Calculated properties

WC predicts that MnSbSe2I (space group C2/m) (no spin) (remark: doubtful: it includes the strain energy of another functional's geometry) has an energy difference ΔE with respect to the ferromagnetically initialised state of 909.3 meV per Mn atom.
PBEsol gives InMn2AlSn2 (space group P4mm) (no spin) (remark: doubtful: it includes the strain energy of another functional's geometry) an energy difference ΔE with respect to the ferromagnetically initialised state of 282.3 meV per Mn atom.
PW91 predicts that antiperovskite Mn$_{3}$ZnC (ferromagnetic (111) planes stacked antiferromagnetically) (remark: doubtful: it includes the strain energy of another functional's geometry) has an energy difference ΔE with respect to the ferromagnetically initialised state of 47.82 meV per Mn atom.
RPBE gives Mn2YGe2C (space group P4/mmm, tetragonal) (ferromagnetic (110) sheets with alternating magnetization) (remark: doubtful: it includes the strain energy of another functional's geometry) an energy difference ΔE with respect to the ferromagnetically initialised state of -24.38 meV per Mn atom.
r2SCAN predicts that alpha-MnSO$_{4}$ (non-spin-polarized) has an energy difference ΔE with respect to the ferromagnetically initialised state of 3341 meV per Mn atom.
PBE gives hexagonal CaMnN$_{2}$ (space group P6$_{3}$/mmc, no. 194) (non-spin-polarized) (remark: doubtful) an energy difference ΔE with respect to the ferromagnetically initialised state of 813.2 meV per Mn atom.
PBEsol gives L12 MnZn$_{3}$ (non-spin-polarized) (remark: doubtful: it includes the strain energy of another functional's geometry) an energy difference ΔE with respect to the ferromagnetically initialised state of 378.6 meV per Mn atom.
PBE gives cubic perovskite KMnF3 (space group Pm-3m) (spins alternating (001) planes) (remark: doubtful: it includes the strain energy of another functional's geometry) an energy difference ΔE with respect to the ferromagnetically initialised state of -17.41 meV per Mn atom.
PBE gives cubic Mn$_{3}$InC (space group Pm$\bar{3}$m, no. 221) (non-spin-polarized) (remark: doubtful: it includes the strain energy of another functional's geometry) an energy difference ΔE with respect to the ferromagnetically initialised state of 210.9 meV per Mn atom.
PBE gives tetragonal MnO$_{2}$ (space group I4/m, no. 87) (non-spin-polarized) an energy difference ΔE with respect to the ferromagnetically initialised state of 824.5 meV per Mn atom.